{"formula": "InScO3", "sg": "#194", "xc": "r2SCAN meta-GGA", "average Bader volume of Sc [Å^3]": 8.9, "average Bader volume of In [Å^3]": 12.2, "average Bader volume of O [Å^3]": 14.3}
{"formula": "Ni4MoTi5", "sg": "#123", "xc": "r2SCAN meta-GGA", "elastic constant C11 [GPa]": 232, "elastic constant C12 [GPa]": 150, "elastic constant C13 [GPa]": 127, "elastic constant C33 [GPa]": 233, "elastic constant C44 [GPa]": 44.3, "elastic constant C66 [GPa]": 53.8}
{"formula": "Al3Y2La", "sg": "#123", "xc": "r2SCAN meta-GGA", "E_form [eV/atom]": -0.42}
{"formula": "In2Mg7", "sg": "#162", "xc": "r2SCAN meta-GGA", "average Bader volume of Mg [Å^3]": 17.6, "average Bader volume of In [Å^3]": 41.0}
{"formula": "La2Pd4Ge3Bi", "sg": "#115", "xc": "r2SCAN meta-GGA", "ε1 at 633 nm": -1.6, "ε″(633 nm)": 12}
{"formula": "BiRh4Sr2As3", "sg": "#115", "xc": "r2SCAN meta-GGA", "magnitude of CQ(Bi) [MHz]": 559, "highest-frequency Bi NQR line [MHz]": 93.1}
{"formula": "Cu2AgTeSe", "sg": "#11", "xc": "r2SCAN meta-GGA", "occupation n_4d per Ag atom": 9.8, "Ag 4d-band center vs. EF (occupied states) [eV]": -4.47, "occupation n_3d per Cu atom": 9.7, "Cu 3d-band center vs. EF (occupied states) [eV]": -2.70, "occupation n_5s per Te atom": 1.9, "Te 5s-band center vs. EF (occupied states) [eV]": -11.74}
{"formula": "MoCaTlCl6", "sg": "#163", "xc": "r2SCAN+U+rVV10", "V/N [Å³/atom]": 29.7}
{"formula": "ZrSc2Li2Se6", "sg": "#12", "xc": "r2SCAN meta-GGA", "occupation n_3d per Sc atom": 1.6, "occupation n_4d per Zr atom": 2.6, "occupation n_4p per Se atom": 4.8, "centre of gravity of the occupied Se 4p states with respect to the top of the valence band [eV]": -2.28}
{"formula": "TaScMn2O6", "sg": "#14", "xc": "r2SCAN+U", "occupation n_3d per Mn atom": 5.2, "centre of gravity of the occupied Mn 3d states with respect to the top of the valence band [eV]": -2.24, "occupation n_3d per Sc atom": 1.2, "centre of gravity of the occupied Sc 3d states with respect to the top of the valence band [eV]": -3.67, "occupation n_5d per Ta atom": 2.3, "centre of gravity of the occupied Ta 5d states with respect to the top of the valence band [eV]": -4.65}
{"formula": "C8H9N3", "sg": "#14", "xc": "r2SCAN+rVV10", "mh* at 32° from [101] [mₑ]": 9.5, "mh* at 20° from [10−1] [mₑ]": 11, "hole effective mass along b [mₑ]": 17}
{"formula": "Ru3Sc3Ge2P", "sg": "#189", "xc": "r2SCAN meta-GGA", "bulk modulus [GPa]": 165}
{"formula": "Sr3Al2Ge2", "sg": "Immm", "xc": "r2SCAN meta-GGA", "electric field gradient (EFG) Vzz at aluminum nuclei [×10²¹ V/m²]": -1.20, "(Vxx − Vyy)/Vzz at the Al site": 0.34, "magnitude of CQ(Al) [MHz]": 4.25, "highest-frequency Al NQR line [MHz]": 1.25, "electric field gradient (EFG) Vzz at germanium nuclei [×10²¹ V/m²]": -1.66, "(Vxx − Vyy)/Vzz at the Ge site": 0.13}
{"formula": "RuW4V5", "sg": "#123", "xc": "r2SCAN meta-GGA", "average Bader charge of V [e]": 0.81, "average Bader charge of W [e]": -0.72, "average Bader charge of Ru [e]": -1.17}
{"formula": "C11H13N2O2PS", "sg": "#2", "xc": "r2SCAN+rVV10", "E_form [eV/atom]": -0.23}
{"formula": "ZnCuGd2As2O2", "sg": "#115", "xc": "r2SCAN meta-GGA", "plasma frequency [eV]": 2.95, "vF,rms [×10⁵ m/s]": 5.77, "product of resistivity and mean free path [×10⁻¹⁶ Ω m²]": 34.4, "minimum plasma frequency [eV]": 0.66, "maximum plasma frequency [eV]": 3.58, "ρλ product along the best axis [×10⁻¹⁶ Ω m²]": 23.5}
{"formula": "InTi6Sb", "sg": "#38", "xc": "r2SCAN meta-GGA", "occupation n_3d per Ti atom": 3.0, "Ti 3d-band center vs. EF (occupied states) [eV]": -1.26, "occupation n_5s per In atom": 1.2, "In 5s-band center vs. EF (occupied states) [eV]": -6.41, "occupation n_5p per In atom": 2.8, "In 5p-band center vs. EF (occupied states) [eV]": -2.42}
{"formula": "PaInLiCl6", "sg": "#163", "xc": "r2SCAN+rVV10", "energy above the convex hull [meV atom⁻¹]": 22, "cohesive energy of the solid [eV/atom]": 4.06, "calculated density [g/cc]": 3.52, "energy of formation including the spin-orbit interaction [eV/atom]": -1.946}
{"formula": "NbTiO4", "sg": "#8", "xc": "r2SCAN+U shifted to the HSE06 gap", "n(0)": 2.98, "high-frequency dielectric constant": 8.88, "589 nm refractive index": 2.31, "long-wavelength Δn": 0.750, "refractive-index anisotropy at 589 nm": 0.603, "threshold energy for direct absorption of 1 per micrometer [eV]": 0.88}
{"formula": "Y3AsTe2", "sg": "#12", "xc": "r2SCAN+rVV10", "Te 5s-band center vs. EF (occupied states) [eV]": -12.67, "occupation n_5p per Te atom": 4.6, "Te 5p-band center vs. EF (occupied states) [eV]": -4.32}
{"formula": "PbRb4O3", "sg": "#61", "xc": "r2SCAN meta-GGA", "mh* (∥ c) [mₑ]": 2.5, "m*h,a [mₑ]": 6.3, "hole effective mass along b [mₑ]": 8.6}
{"formula": "Rb2ThBr2Cl4", "sg": "I4/mmm", "xc": "r2SCAN+rVV10", "me* [mₑ]": 20.00}
{"formula": "Pd2TiMg3", "sg": "#227", "xc": "r2SCAN meta-GGA", "N(EF) [per eV per atom]": 0.54}
{"formula": "SnGa4Te7", "sg": "#31", "xc": "r2SCAN+rVV10", "density of states effective mass for electrons [mₑ]": 0.86, "CB effective density of states at 300 K [cm^-3]": 2e+19, "energy separation to the next conduction band [eV]": 0.17, "effective mass of a hole (m*h) [mₑ]": 1.3, "mh* (DOS) [mₑ]": 2.5, "effective DOS Nv (T = 300 K) [cm^-3]": 9.8e+19}
{"formula": "Sr2Rh3PdSn4", "sg": "P-4m2", "xc": "r2SCAN meta-GGA", "bare conduction-electron plasma energy Ep [eV]": 4.07, "minimum Drude plasma frequency over polarization directions [eV]": 2.68, "first (lowest) plasmon energy [eV]": 11.62, "−Re(ε)/Im(ε) at a wavelength of 633 nm": 0.68, "αs (opaque sample) [%]": 36, "light transmittance τv of a 10 nm layer [%]": 43}
{"formula": "Ga2InLa", "sg": "#123", "xc": "r2SCAN meta-GGA", "absorption cross section per unit volume of a small sphere in water from 400 to 700 nm [μm²/μm³]": 13, "absorption cross section per unit volume of a small sphere in water from 700 to 1350 nm [μm²/μm³]": 3.2}
{"formula": "CuPbRbF6", "sg": "#74", "xc": "r2SCAN meta-GGA", "hole effective mass along b [mₑ]": 1.1, "m*h,a [mₑ]": 4.5, "mh* (∥ c) [mₑ]": 11}
{"formula": "Cu2Pd5Ni", "sg": "#55", "xc": "r2SCAN meta-GGA", "plasma frequency [eV]": 4.76, "vF,rms [×10⁵ m/s]": 4.23, "product of resistivity and mean free path [×10⁻¹⁶ Ω m²]": 12.2, "minimum plasma frequency [eV]": 4.41, "maximum plasma frequency [eV]": 5.14, "ρλ product along the best axis [×10⁻¹⁶ Ω m²]": 10.9}
{"formula": "ZrMnCl6", "sg": "#148", "xc": "r2SCAN+U+rVV10", "energy above the convex hull [meV atom⁻¹]": 23, "calculated density [g/cc]": 3.11}
{"formula": "Ba2SeS", "sg": "#59", "xc": "r2SCAN+rVV10", "elastic constant C11 [GPa]": 75.2, "elastic constant C12 [GPa]": 15.1, "elastic constant C13 [GPa]": 40.4, "elastic constant C22 [GPa]": 100, "elastic constant C23 [GPa]": 15.0, "elastic constant C33 [GPa]": 75.1}
{"formula": "V6BP2", "sg": "#189", "xc": "r2SCAN meta-GGA", "bare conduction-electron plasma energy Ep [eV]": 2.21, "minimum Drude plasma frequency over polarization directions [eV]": 2.12, "first (lowest) plasmon energy [eV]": 10.06, "−Re(ε)/Im(ε) at a wavelength of 633 nm": 0.08, "αs (opaque sample) [%]": 40, "light transmittance τv of a 10 nm layer [%]": 17}
{"formula": "InAsSe3S", "sg": "P1", "xc": "r2SCAN+rVV10", "me* [mₑ]": 0.73}